First-principles data

ordered ScTe₀.₅Se₁.₅ (space group #1) by r²SCAN => calculated minimum vertical band gap 0.706 eV